Simulation summary

Formula, Space group, Theory, ΔE_f [eV atom⁻¹]
ordered AlP0.8As0.2, I-4, PET-OMat-S (machine-learned potential), -0.60
Pd2Au2Zn, I4/mmm, optB88-vdW, -0.30
Sc3MoSn2N2, P3m1, BEEF-vdW, -0.95
Sr3PdAs4, Immm, DFT-PBEsol, -0.90